DFT results

* Ca2PdNiZn (Imm2), at 10 GPa: DFT (r2SCAN) longest distance from Pd to its first shell of neighbours 2.894 Å, change in volume -11.10 %
* ZrPd3Au2 (Cmmm), under biaxial strain of -2% in the (001) plane: DFT (r2SCAN) longest distance from Pd to its first shell of neighbours 2.894 Å, strain normal to the (001) plane 2.396 %
* PdNi2AgSn2 (Cmmm), +0.8% biaxial strain in the (100) plane: DFT (r2SCAN) longest distance from Pd to its first shell of neighbours 2.714 Å, strain normal to the (100) plane -0.934 %
* SrPdPt2O6 (Cmmm), under biaxial strain of +1.5% in the (100) plane: DFT (r2SCAN) longest distance from Pd to its first shell of neighbours 2.037 Å, strain normal to the (100) plane -1.128 %
* La2PdSi3 (Pmm2), under biaxial strain of +1% in the (001) plane: DFT (r2SCAN) longest distance from Pd to its first shell of neighbours 2.426 Å, strain normal to the (001) plane -0.585 %
* V2Ni2PtPd (Pmm2), under biaxial strain of -1.5% in the (100) plane: DFT (r2SCAN) longest distance from Pd to its first shell of neighbours 2.707 Å, strain normal to the (100) plane 1.538 %
* Pd2B (Pnnm), +1% [001] uniaxial strain: DFT (r2SCAN) longest distance from Pd to its first shell of neighbours 2.130 Å, mean transverse strain -0.333 %